Simulation summary

[r2SCAN+rVV10] SnSc2Sb [Cmcm]: elongation of the crystal's equilibrium form = 1.03, flatness of the Wulff construction = 1.012, largest {hkl} Wulff area fraction = 69 %, weighted surface energy γ̄ (Wulff shape) = 0.84 J m-2, E_f of a 5 nm nanoparticle = -0.724 eV atom⁻¹, ECS sphericity = 0.84
[r2SCAN] Sr2BeO3 [Cmce]: elongation of the crystal's equilibrium form = 1.02, flatness of the Wulff construction = 1.266, largest {hkl} Wulff area fraction = 38 %, weighted surface energy γ̄ (Wulff shape) = 0.84 J m-2, E_f of a 5 nm nanoparticle = -2.878 eV atom⁻¹, ECS sphericity = 0.90
[r2SCAN+rVV10] Sc2CuSi [P21/m]: elongation of the crystal's equilibrium form = 1.08, flatness of the Wulff construction = 1.03, largest {hkl} Wulff area fraction = 28 %, weighted surface energy γ̄ (Wulff shape) = 1.502 J m-2, E_f of a 5 nm nanoparticle = -0.362 eV atom⁻¹, ECS sphericity = 0.91
[r2SCAN] Ti3Y2O9 [Pnma]: elongation of the crystal's equilibrium form = 1.014, flatness of the Wulff construction = 1.14, largest {hkl} Wulff area fraction = 45 %, weighted surface energy γ̄ (Wulff shape) = 1.22 J m-2, E_f of a 5 nm nanoparticle = -3.419 eV atom⁻¹, ECS sphericity = 0.94
[r2SCAN] ScAsS [P4/nmm] (remark: with most of the surface rearranged): elongation of the crystal's equilibrium form = 1.09, flatness of the Wulff construction = 1, largest {hkl} Wulff area fraction = 60 %, weighted surface energy γ̄ (Wulff shape) = 0.575 J m-2, E_f of a 5 nm nanoparticle = -1.431 eV atom⁻¹, ECS sphericity = 0.93
[r2SCAN] orthorhombic perovskite IrCaO3: elongation of the crystal's equilibrium form = 1.04, flatness of the Wulff construction = 1.069, largest {hkl} Wulff area fraction = 29 %, weighted surface energy γ̄ (Wulff shape) = 1.43 J m-2, E_f of a 5 nm nanoparticle = -1.731 eV atom⁻¹, ECS sphericity = 0.94
[r2SCAN+rVV10] Al8Mg [I4/mmm]: elongation of the crystal's equilibrium form = 1.06, flatness of the Wulff construction = 1, largest {hkl} Wulff area fraction = 48 %, weighted surface energy γ̄ (Wulff shape) = 1.076 J m-2, E_f of a 5 nm nanoparticle = 0.159 eV atom⁻¹, ECS sphericity = 0.95
[r2SCAN+rVV10] Ni(C2H3N)2Br2·4H2O [P21/c]: elongation of the crystal's equilibrium form = 1.48, flatness of the Wulff construction = 1.02, largest {hkl} Wulff area fraction = 31 %, weighted surface energy γ̄ (Wulff shape) = 0.21 J m-2, E_f of a 5 nm nanoparticle = -0.552 eV atom⁻¹, ECS sphericity = 0.868